When CH3F [P21/c] is calculated with rVV10, the formation enthalpy is -0.62 eV/atom.

We ran PET-MAD-S 1.6 (machine-learned potential) on ScAgHfTe4 [Imma] and found that its formation enthalpy is -0.97 eV/atom.

When C10H12Sb2O4 [P-1] is calculated with HSE06+D3(BJ), the formation enthalpy is -0.17 eV/atom.

When MnFeNi6 [P4/mmm] is calculated with GGA-PBEsol, the formation enthalpy is -0.09 eV/atom.

We ran PET-OMat-S (machine-learned potential) on ZrRuCoGa [F-43m] and found that its formation enthalpy is -0.50 eV/atom.

We ran SCAN+rVV10 on CdB2O3F2 [P31m] and found that its formation enthalpy is -2.55 eV/atom.

When Sr6SnSiNF [F-43m] is calculated with r2SCAN+SOC, the formation enthalpy is -1.22 eV/atom.

When Hf6Al2O [P-3m1] is calculated with GGA-PBEsol, the formation enthalpy is -0.79 eV/atom.